DFT results

According to r2SCAN, Bi₄MoO₁₂W (space group C2) has a formation energy of -1.82 eV/atom.

At the rVV10 level, a 2D slab of S₅Se₃Sn₂V₂ (space group Cm) (1 layer) shows a formation energy of -0.48 eV/atom.

At the PET-OMAD-S (machine-learned potential) level, As₈Ba₇Ge₄Sr (space group P1) shows a formation energy of -0.88 eV/atom.

At the PET-OMAD-S (machine-learned potential) level, IrGeSe (space group P21) shows a formation energy of -0.44 eV/atom.

According to LDA, AgAu₃BaMg₆ (space group Amm2) (remark: doubtful: it includes the strain energy of another functional's geometry) has a formation energy of -0.48 eV/atom.

According to r2SCAN, Br₂CdI₄InRb (space group C2) has a formation energy of -1.16 eV/atom.

According to HSE06, Mo₂TaTi (space group Cmcm) (remark: doubtful: it includes the strain energy of another functional's geometry) has a formation energy of -0.06 eV/atom.

According to PBEsol, CdSe₅Sn₄ (space group I4/mmm) has a formation energy of -0.44 eV/atom.

At the rMS-RPBEl level, Ir₅ScTi₄ (space group P4/mmm) (remark: doubtful: it includes the strain energy of another functional's geometry) shows a formation energy of -0.89 eV/atom.

According to rev-vdW-DF2, HfTe₆Ti₂ (space group P-31m) has a formation energy of -0.74 eV/atom.

According to MS2, Rb₄SiO₄ (rubidium orthosilicate) (space group P-1) (remark: doubtful: it includes the strain energy of another functional's geometry) has a formation energy of -1.94 eV/atom.

According to HSE06+D3(BJ), Hf₃Se₂ (space group I4/mmm) (remark: doubtful: it includes the strain energy of another functional's geometry) has a formation energy of -1.13 eV/atom.

According to PBEsol, IrSc₂ (space group Fd-3m) has a formation energy of -0.74 eV/atom.

According to PET-MAD-S 1.6 (machine-learned potential), Nb₅Te₄ (space group I4/m) has a formation energy of -0.45 eV/atom.

At the SevenNet-0 (machine-learned potential) level, a 2D slab of S₄SnV (space group C2/m) (1 layer) (remark: doubtful: it includes the strain energy of another functional's geometry) shows a formation energy of -0.56 eV/atom.

At the r2SCAN level, Ge₂Sn₂Y₃ (space group Cmcm) shows a formation energy of -0.83 eV/atom.

According to SevenNet-0 (machine-learned potential), Cd₃Mg₃SSe₅ (space group Cm) has a formation energy of -0.95 eV/atom.

At the vdW-DF-C09 level, O₄Sn₂Ti (space group P4₂/mbc) (remark: doubtful: it includes the strain energy of another functional's geometry) shows a formation energy of -2.32 eV/atom.

According to PET-OMat-S (machine-learned potential), AgAu₂Sn₄ (space group R-3m) has a formation energy of -0.12 eV/atom.

At the r2SCAN level, chalcopyrite BCuSe₂ shows a formation energy of -0.19 eV/atom.

At the HSE06 level, Rb2Li2Zn2TeS3 (space group C2) shows a formation energy of -1.16 eV/atom.

At the PBEsol level, La₄S₅Se₂Te (space group P1) shows a formation energy of -1.78 eV/atom.

At the r2SCAN level, In₅MgO₈ (space group F-43m) shows a formation energy of -1.92 eV/atom.

According to r2SCAN+SOC, InRuZr (space group Cmcm) (remark: doubtful: it includes the strain energy of another functional's geometry) has a formation energy of -0.45 eV/atom.